{"formula": "Sb-doped Ag (dilute limit, −0.5 GPa, 415 °C)", "xc": "DFT (PBEsol)", "remark": "positive pressure is hydrostatic tension", "solute-vacancy binding energy [eV]": 0.225, "exchange barrier [eV]": 0.515, "attempt frequency [THz]": 2.10}
{"formula": "Sb-doped Cu (dilute limit, +0.4 GPa, 350 °C)", "xc": "DFT (PBEsol)", "remark": "positive pressure is hydrostatic tension", "solute-vacancy binding energy [eV]": 0.468, "exchange barrier [eV]": 0.454}
{"formula": "Sn solute in Cu at T = 300 °C", "xc": "VASP (PBE)", "solute-vacancy binding energy [eV]": 0.393, "solute's relaxation volume [Å³]": 11.8, "attempt frequency [THz]": 3.03, "log10 of the solute's D in cm²/s": -15.31}